A Pt_Ca^0 center in CaPt3P (space group Pm, no. 6) (30-atom supercell) was studied in mTASK, where its density of electronic states g(E) within roughly 0.4 eV on either side of the Fermi level equals 0.345 states/eV per atom. Within optB88-vdW, Po (space group R-3m, no. 166) is found to have a density of electronic states g(E) within roughly 0.4 eV on either side of the Fermi level of 0.601 states/eV per atom. Within r²SCAN, a Pt_Pd center in Sc3Pd2Zn7 (space group C2/m, no. 12) (1 out of 6) is found to have a density of electronic states g(E) within roughly 0.4 eV on either side of the Fermi level of 0.686 states/eV per atom. Within optB88-vdW, Ru7IrSi8 (space group Fmmm, no. 69) (remark: doubtful) is found to have a density of electronic states g(E) within roughly 0.4 eV on either side of the Fermi level of 0.333 states/eV per atom.